First-principles data

crystal & case & method & remark & result \\
\hline
amorphous SiO2 with 4.1 OH per nm² & trimethylaluminium adsorbed on a full inhibitor layer of acetic acid (bound by AcOH + OH* → C2H3O2* + H2O; 3.4 per nm²), 1.45 nm² cell & optB88-vdW//r²SCAN+rVV10 & not checked against measurements; one patch of a glass that a learned potential made; the slab has a lower form & molecular adsorption energy (negative if bound) -1.25 eV \\
Si(100)-(2×1) with every dimer capped by one OH and one H, the OH groups aligned on one side of the row & C atom (in a molecule with no bond to the surface; bonded to H and 2 O) of intact adsorbed HCOOH, at a coverage of 0.85/nm² & HSE06 ΔSCF on r²SCAN+rVV10 geometries & not checked against measurements; at best metastable, as a reacted form is lower; less sure, as electrons probably drifted into a level that the hole pulls down; a charge-transfer final state, so the main line may lie higher & C 1s XPS peak shift on the binding-energy scale (zero at C bonded to H and 2 O in gas-phase HCOOH) -2.67 eV \\